Crystal	Space group	Method	E_mix (ref. HfSiO4 and ZrSiO4, both I41/amd) [meV atom⁻¹]
ordered Hf0.5Zr0.5SiO4	I-4m2	DFT (PBEsol)	0.154